Computed values

When Au9InSn2 [P2] (+2.4% biaxial strain in the (001) plane) is calculated with r²SCAN, the lattice constant a is 5.858 Å, the unit cell dimension b is 5.312 Å, the c-axis lattice parameter is 7.396 Å, the density ρ is 15.43 g cm⁻³, the mean NN distance is 2.890 Å and the shortest In–X distance (X in the first shell) is 2.908 Å.
We ran GGA-PBEsol on LuNi2Si2 [I4/mmm] and found that its heat of formation is -0.89 eV/atom.
When ZrGeO4 [R-3m] (+3.6% shear strain between [1-100] and [0001]) is calculated with r²SCAN, the elastic strain energy is 1.633 meV atom⁻¹ and the τ is 0.559 GPa.
When Al2AsSb [Cm] (Cm order with 50% unlike pairs) is calculated with GGA-PBEsol, the harmonic average of the effective mass of holes over crystal directions is 0.190 m_e and the ΔE relative to the Cm ordered structure (44% unlike pairs) is 4.124 meV atom⁻¹.
When SrAl2TiO6 [R32] (at 5 GPa) is calculated with PW91, the V/N is 10.1 Å^3/atom.
We ran SevenNet-l3i5 (machine-learned potential) on Hf5C2N3 [R-3m] (-3% biaxial strain in the (0001) plane) and found that its V/N is 11.6 Å^3/atom.
When NbSiC2 [P3m1] (-1.6% biaxial strain in the (0001) plane) is calculated with PET-OMat-S (machine-learned potential), the V/N is 12.2 Å^3/atom.
We ran r²SCAN on FeNi2Zn [Pmmm] and found that its magnetization M is 1.00 μ_B/atom.
When Bi2O2S [R3m] is calculated with HSE06@PBE, the calculated minimum direct energy gap is 2.005 eV.
We ran GGA-PBE on CsAlSeTe [Fmmm] (-1.5% uniaxial strain along [010]) and found that its harmonic average of the effective mass of holes over crystal directions is 0.566 m_e, its elastic strain energy is 0.461 meV atom⁻¹ and its uniaxial tensile stress (negative in compression) is -0.261 GPa.
When TlAg3Se2 [C2/m] (-1.6% biaxial strain in the (001) plane) is calculated with LAK (remark: doubtful), the harmonic average of the effective mass of holes over crystal directions is 0.428 m_e.
When TiTaMo [Imma] is calculated with GGA-PBEsol, the density of states N(E) averaged over approximately EF ± 0.2 eV is 0.849 states/eV per atom.
We ran GW (G0W0 from PBE) on AlSb and found that its calculated minimum direct energy gap is 2.097 eV. Experiment gives it a smallest direct gap of 2.21 eV (298 K).
We ran GGA-PBE on Ta2WCN2 [Amm2] (+2.4% biaxial strain in the (100) plane) and found that its density of states N(E) averaged over approximately EF ± 0.2 eV is 0.062 states/eV per atom, its elastic strain energy is 29.46 meV atom⁻¹ and its average of the two in-plane principal stresses (tension taken as positive) is 17.39 GPa.
When TaVSe5 [I4mm] (at 3 GPa) is calculated with GGA-PBEsol, the V/N is 33.8 Å^3/atom.
When ZrO2 [P42/nmc] (+3% uniaxial strain along [110]) is calculated with PBE0@PBE, the calculated energy gap is 6.49 eV. In experiments on unstrained ZrO2 (tetragonal, P42/nmc), the band gap is 5.8 eV.
When SnGe2SiO8 [P3] is calculated with HSE06@PBE, the calculated minimum direct energy gap is 4.859 eV.
When LiNbS3 [R-3] is calculated with HSE06@PBE, the calculated minimum direct energy gap is 2.119 eV.
When alpha-BiB3O6 [C2] (+1.5% biaxial strain in the (100) plane) is calculated with GGA-PBE (remark: doubtful), the harmonic average of the effective mass of holes over crystal directions is 1.632 m_e.
When AuZnGa [F-43m] is calculated with r²SCAN, the heat of formation is -0.21 eV/atom.
When a 2D slab of GeSb2Se2Te2 is calculated with TPSS (remark: doubtful), the electron affinity (EA) is 5.22 eV.
We ran GGA-PBE on HfGe4SiN8 [C2/m] and found that its density ρ is 6.834 g cm⁻³, its mean NN distance is 1.935 Å, its lattice constant a is 10.30 Å, its unit cell dimension b is 5.908 Å, its c-axis lattice parameter is 5.953 Å and its conventional-cell β is 125.2 degrees.
When IrVO3 [R3c] is calculated with GGA-PBE (remark: not the ground state; doubtful: the gap is so narrow that the bands may be inverted), the harmonic average of the effective mass of holes over crystal directions is 3.889 m_e.
We ran HSE on K3CrF7 [P4/mbm] (spins alternating (100) planes) and found that its calculated energy gap is 2.25 eV.